First-principles data

formula & symmetry & theory & frequency of the lowest Γ-point optical mode (negative values denote imaginary frequencies) [cm⁻¹] \\
\hline
intermetallic W$_2$CoNiAl$_4$ & No. 99 & PET-OMat-S (machine-learned potential) & 57.43 \\